First-principles data

crystal  symmetry  system  experiment  functional  remark  result
Sn2GeSi  P3m1  neutral germanium-on-silicon antisite defect (next to 1 Ge and 3 Sn), 32-atom simulation cell, with respect to the elemental phases  -  DFT (r2SCAN)  -  energy of formation -0.2 eV
rock-salt sodium bromide (110)  Fm-3m  12.6 Å thick film  NaBr (Fm-3m): surface energy 0.178 J/m² ((001) face, extrapolated to 0 K, cleavage or contact angle)  DFT-PBEsol  -  specific surface energy 0.3 J/m2
TiSi5C6  P3m1  B substituting for C (site 1 of 6), 5.56% B  -  DFT (r2SCAN)  -  cell spin magnetic moment 1 Bohr magnetons; highest spin magnetic moment among all atomic sites 0.252 Bohr magnetons
AlBN2 (11-20)  P3m1  5.7 Å thick film  -  DFT-PBEsol  -  specific surface energy 0.8 J/m2
CuNi  C2/m  -  -  AM05  doubtful: it includes the strain energy of another functional's geometry  formation energy 0.0 eV/atom
Hf2TiZrS8  P2/m  -  -  PBE+D3(BJ)  -  average nearest-neighbor distance around Hf (CN = 6) 2.532 Å; average nearest-neighbor distance around Ti (CN = 6) 2.454 Å
SbGaSe2Te  R3m  freestanding sheet, 2L  -  DFT (r2SCAN)  doubtful  work function 4.1 eV
NbTaAs2Sb2  Cm  -  -  DFT-PBEsol  -  average nearest-neighbor distance around Sb (CN = 6) 2.858 Å
InAl5N6  Cm  neutral Al vacancy (site 4 of 5), 36-atom cell  -  DFT (r2SCAN)  -  cell spin magnetic moment 3.001 Bohr magnetons
chalcopyrite lithium indium disulfide  -  antimony replacing sulfur, with 25% antimony  -  DFT-PBE  -  cell spin magnetic moment 1 Bohr magnetons; highest spin magnetic moment among all atomic sites 0.285 Bohr magnetons
MoWTaS6  -  neutral missing sulfur atom (next to 1 Ta and 2 W) in a sheet, 27-atom simulation cell, with respect to the elemental phases  -  optB88-vdW  -  energy of formation 3.5 eV
AlTiO3  R3c  -  -  MACE-MPA-0 (machine-learned potential)  -  wavenumber of the lowest-lying optical phonon at the Brillouin zone centre (negative if imaginary) 207.6 cm^-1
hcp Co  P63/mmc  (0001) surface, 9.9 Å film  work function 5.2 eV (single crystal, (0001) face, angle-resolved photoemission)  DFT-PBEsol  -  work function 5.1 eV
hexagonal indium mononitride (11-20)  -  3.5 Å thick film  -  DFT-PBE  -  VBM depth below vacuum 5.5 eV
Cr2F5  C2/c  neutral Cr vacancy (4-fold site), 28-atom cell  -  HSEsol  -  calculated HOMO-LUMO energy gap ΔEHL 2.106 eV; cell spin magnetic moment 22 Bohr magnetons; highest spin magnetic moment among all atomic sites 3.078 Bohr magnetons
Mg3ZnS4  Pm-3m  -  -  PBE+D3  -  bulk modulus B0 80 GPa
TlGa3Ge4Te4  Cm  -  -  PET-OMat-S+D3(BJ) (machine-learned potential)  -  formation energy -0.1 eV/atom
ZnMgO2 (11-20)  P-6m2  7.0 Å thick film  -  HSE06@PBE  -  electron affinity 3.4 eV
ε-InAu3 (100)  -  9.4 Å thick film  -  DFT (LDA)  -  specific surface energy 1.0 J/m2
Co2YGe2 (100)  I4/mmm  7.8 Å thick film  -  PET-OMat-S (machine-learned potential)  -  specific surface energy 1.7 J/m2
wurtzite magnesium telluride (11-20)  -  9.2 Å thick film  -  DFT (r2SCAN)  -  mean nearest-neighbour (NN) spacing 2.740 Å; film thickness t from the outermost nuclear positions 7.242 Å; shortest interatomic distance 2.716 Å
BiSbSTe2  R3m  -  -  PET-MAD-S 1.6+D3(BJ) (machine-learned potential)  -  bulk modulus B0 33 GPa
rhombohedral indium(II) selenide  -  freestanding sheet, 1-layer  bulk InSe (rhombohedral, R3m): smallest direct gap 1.35 eV  r2SCAN+D3(BJ)  -  calculated smallest direct gap 2.103 eV
MoW3Si8  P2/m  neutral missing silicon atom (site 1 of 4), 24-atom supercell  -  DFT-PBEsol  -  avg. 1NN radial relaxation around the defect (+ outward, − inward) -0.026 Å; maximum host-atom displacement 0.121 Å